A two-dimensional crystal of BiSbS<sub>3</sub> in P2<sub>1</sub>/m (1 layer) was studied in PBE+D3(BJ), where its electron effective mass equals 0.17 m_e.

Within PBE, K<sub>2</sub>AlBZrO<sub>6</sub> in R3m is found to have an electron effective mass of 0.51 m_e.

Ca<sub>8</sub>BiSb<sub>3</sub>O<sub>2</sub> in Amm2 was studied in LDA, where its electron effective mass equals 0.18 m_e.

CdPb<sub>3</sub>O<sub>4</sub> in P4mm was studied in LDA, where its electron effective mass equals 0.49 m_e.